DFT results

Ni2Pt (P-1) by DFT (r2SCAN) => mean atoms-in-molecules (AIM) basin volume for Ni 10.3 Å^3, mean atoms-in-molecules (AIM) basin volume for Pt 16.3 Å^3
Pb(IO3)2 (P21/c) by hybrid DFT (HSE06) => computed VBM–CBM gap 4.54 eV